First-principles data

At the DD-RSH-CAM level, Ba on Ge's site in zinc-blende GeSi in F-43m (remark: a charge may not be stable; not converged with the cell's size) shows a charge-state transition level (2−/−) referenced to the VBM of 0.77 eV and a charge-state transition level (2−/−) under the CBM of 0.23 eV.
At the HISS level, an O vacancy in amorphous InGaZnO4 (cooled at 270 K/ps) (mean over samples, Fermi level at the conduction band minimum, against ½O2) (remark: a learned potential made the glass; not checked against measurements) shows an E_form (q = +2, most stable site) of 3.02 eV and an E_form (q = 0, most stable site) of 2.69 eV.
According to r2SCAN+rVV10, a free-standing (100) film of 6 cation layers cut from antipolar orthorhombic (Pbca) ZrO2 (indexed on a 10.1 × 5.3 × 5.1 Å cell, bare) (remark: this method missed its lab check) has a surface relaxation of the metal-layer spacing d_1,2 compared with the bulk crystal (first layer outermost, mean of both surfaces) of -2.1 %, a surface relaxation of the metal-layer spacing d_2,3 compared with the bulk crystal (first layer outermost, mean of both surfaces) of 0.2 % and a surface relaxation of the metal-layer spacing d_3,4 compared with the bulk crystal (first layer outermost, mean of both surfaces) of -0.2 %.
At the PBEsol on r2SCAN geometries level, amorphous Al2O3 with one added Be atom (net charge +2, Fermi energy at midgap, cell average over ground-state sites) (remark: not checked against measurements; a learned potential made the glass; the glass settled further in some cells) shows an insertion energy relative to bulk Be of -1.99 eV and a solution energy relative to a free beryllium atom of -5.98 eV.
According to RPBE//rev-vdW-DF2, the reaction (CH3)2NNH2* + O* → CH3N(CH2)NH2* + OH* on the Mo(110) surface (remark: not checked against measurements) has a ΔrE for separately adsorbed species of 0.54 eV.
At the r2SCAN+rVV10//rev-vdW-DF2 level, decomposition of adsorbed CH3C to adsorbed CH3 and adsorbed atomic carbon on Al/Sc-terminated Al3Sc(111) (remark: the same calculation in rev-vdW-DF2 missed its lab check) shows a forward barrier Ea,fwd, referenced to the adsorbed reactant of 1.70 eV.
At the GGA-PBEsol level, RuAl in Pm-3m (under a constant hydrostatic tension of 2 GPa, in tension along [111], other stresses relaxed, stress and strain counted from the hydrostatic state) (remark: past the first instability in r2SCAN) shows a true tensile stress at 15% strain of 23.1 GPa, a true tensile stress at 17.5% strain of 23.3 GPa, a true tensile stress at 20% strain of 23.0 GPa, a true tensile stress at 22.5% strain of 22.9 GPa, a true tensile stress at 25% strain of 23.0 GPa and a true tensile stress at 27.5% strain of 23.0 GPa.
At the RPBE on rescaled rev-vdW-DF2 geometries level, W_Sc in ScSi(010) (Sc-terminated, top-plane site) (axes c < a < b) (remark: the same calculation in rev-vdW-DF2 missed its lab check on pure metals) shows a substitutional formation energy E_form (W supplied by solid tungsten, Sc removed to solid scandium) of 2.40 eV.
At the DD-r2SCAN level, a Ge dopant on a La site (GeLa) in hexagonal La2O3 in P-3m1, #164 (ground-state structure at each charge state q) (remark: not checked against measurements) shows a relaxation volume at charge -3, Fermi level at the top of the valence band of 14.5 Å³, a trace of the relaxation volume tensor for q = -3, EF at the CBM of 13.1 Å³, a change in formation energy per unit tensile biaxial strain in the (001) plane for charge state -3 with the Fermi level at the valence band maximum of -366 meV/%, a minimum ∂E_form/∂ε over orientations, uniaxial tension along [100] with lateral relaxation, charge state -3, Fermi level at Ev of -91 meV/% and a max. dE_f/dε over orientations (uniaxial stress ∥ [100], tensile ε > 0, q = -3, EF = E_VBM) of -37 meV/%.
At the r²SCAN level, the Si–Ge complex (SiN–GeSi) in beta-Si3N4 (charge +3, Cs symmetry, atom: the defect's Si, with 4 N and 1 Si as neighbours) shows a highest single-atom vibrational wavenumber with all other atoms frozen of 713 cm-1, a single-atom vibrational frequency along the axis of intermediate stiffness with all other atoms frozen of 559 cm-1 and a lowest vibrational wavenumber from the single-atom partial Hessian (all other atoms frozen) of 486 cm-1.
At the HSE level, the O–N complex (O(i)–N(Si)) in diamond cubic Si in Fd-3m, #227 (charge 0, spin 1/2, about C1 symmetry, nucleus: Si with 4 Si at 2.35 to 2.36 Å, 5.84 Å from the atom with the most spin) shows a N↑ − N↓ in the atom's Voronoi cell of 0.018 electrons, a s-orbital spin population in the atom's PAW sphere of 0.002 electrons and a p-orbital spin population in the atom's PAW sphere of 0.006 electrons.
According to ωB97M-V//ωB97X-D3(BJ), the gas-phase dissociation EtPO3H2⁺ → CH3CH2P(O)OH + OH⁺ (parent molecule: ethylphosphonic acid) (remark: not checked against measurements) has a reaction energy for dissociation at 0 K of 8.08 eV.
At the HSE06 ΔSCF on r2SCAN geometries level, an Ir dopant on an Al site (IrAl) in alpha-Al2O3 (charge 0, atom: Al with 6 O at 1.84 to 2.02 Å, 2.6 Å from the defect) (remark: such values missed their lab check, which had only other elements) shows an Al 2p binding energy shift with respect to the pristine bulk of 0.28 eV.
At the r2SCAN+rVV10 level, indium atom replacing tungsten in a free-standing 2H-WSe2 monolayer (remark: such values missed their lab check) shows a charge-state transition level (2−/−) referenced to the VBM of 1.88 eV, a charge-state transition level (2−/−) under the CBM of -0.17 eV and a (-1/-2) charge transition level relative to the vacuum level of -3.47 eV.
At the r2SCAN+rVV10 level, the reaction O-H* + Cu(acac)2 → O-Cu(acac)* + Hacac (first ligand exchange) on alpha-cristobalite SiO2 (101) surface, single silanol coverage 4.9 /nm² (1.63 nm² slab cell) (remark: this method missed its lab check on barriers) shows an Ea from the adsorbed state of 0.39 eV, an apparent activation energy (TS relative to the separated reactants) of -1.04 eV, an Ea,rev (from adsorbed products) of 0.07 eV and an overall reaction barrier, maximum energy rise from any state to a subsequent state, including product desorption of 1.59 eV.
According to ωB97M-V//ωB97X-D3(BJ), gas-phase bond cleavage of the HfS cation yielding Hf + S⁺ (remark: not checked against measurements; includes a large, rough spin-orbit shift; an atom's spin-orbit lowering may be too small) has a reaction energy for dissociation at 0 K of 8.53 eV.
According to PW6B95-D3(BJ)//ωB97X-D3(BJ), the product complex of the gas-phase protolysis Cu(iPr-amd) + HCl → CuCl + HiPr-amd (singlet; HiPr-amd: N,N'-diisopropylacetamidine, iPr-amd: N,N'-diisopropylacetamidinate) (remark: not checked against measurements) has an enthalpy relative to the separated reactants at 298 K of -271.5 kJ/mol.
At the HSE06 on r2SCAN geometries level, an O atom (bonded to 3 Ga; 2.89 Å from the defect) at an O vacancy holding one H (charge -1; as H on metal; the missing O was bonded to 1 In and 2 Ga; nearest metals Ga at 1.9 Å, In at 2.0 Å, Ga at 2.4 Å, Ga at 3.4 Å and Ga at 3.6 Å) in amorphous ternary oxide containing indium and gallium in a mole ratio of 1 to 5 (remark: such values missed their lab check; a learned potential made the glass; metals trap two of the electrons, and in HSE06 such forms are almost never as stable as charge +1) shows a NQCC C_Q for ¹⁷O of 5.38 MHz.
At the B2GP-PLYP-D3(BJ)//ωB97X-D3(BJ) level, the gas-phase dissociative ionization e⁻ + SiI(OMe)3 → SiI(OMe)2⁺ + OCH3 + 2 e⁻ (remark: not checked against measurements) shows a thermochemical threshold at 0 K of 11.54 eV.
According to r2SCAN-D4//PBE0-D3(BJ), the gas-phase reaction Al(CF3)Cl2 → AlCl2 + CF3 (remark: not checked against measurements) has a BDE at 298 K of 287.9 kJ/mol.
According to HSE06 on r2SCAN geometries, an O atom (bonded to 3 In at 2.11 to 2.19 Å) in amorphous ternary oxide containing indium and gallium in a mole ratio of 3 to 1 (defect-free, melt-quenched sample 3) (remark: such values missed their lab check; a learned potential made the glass) has a NQCC C_Q for ¹⁷O of 4.77 MHz.
According to HSE06 + transition-state theory with r2SCAN prefactors, V_O defect in amorphous Ga-Zn oxide, Ga/Zn = 1/2 (number of atoms: 156, sample index: 7) (remark: a learned potential made the glass; not checked against measurements; corrected for the glass's own relaxation) has a common logarithm of the defect's effective diffusion coefficient in cm² s⁻¹, 100 °C, EF = EC, trapping at charge 0 included of -21.1, a common logarithm of the defect's effective diffusion coefficient in cm² s⁻¹, 200 °C, EF = EC, trapping at charge 0 included of -16.4, a common logarithm of the defect's effective diffusion coefficient in cm² s⁻¹, 300 °C, EF = EC, trapping at charge 0 included of -13.5 and a common logarithm of the defect's effective diffusion coefficient in cm² s⁻¹, 400 °C, EF = EC, trapping at charge 0 included of -11.6.
According to rev-vdW-DF2, the band of the skeletal bend at Hf bonded to five O (mixed with the Hf-O stretch of O bonded to C and two Hf; the lower in wavenumber of 2 such; 2 modes per cell) at the reacting site after the step O-H* + Hf(OMe)4 → O-Hf(OMe)3* + MeOH on HfO2(-111) (monoclinic, hydroxylated, terminal OH 2.3/nm², bridging OH 2.3/nm²) (lateral cell size 1.3 nm²) (remark: such values missed their lab check in r2SCAN+rVV10; the product may have lower forms; less sure, as it couples to atoms that were held) has a mean harmonic wavenumber weighted by IR intensity of 325 cm-1.
At the rev-vdW-DF2 level, a 2-atom Mo cluster on monolayer MoSe2 (unreacted with the surface) (remark: the same calculation in r2SCAN+rVV10 missed its lab check; rests on an intact structure that is metastable against reacting with the surface) shows an energy of the heaped or upright form less the flat-lying form of 0.25 eV.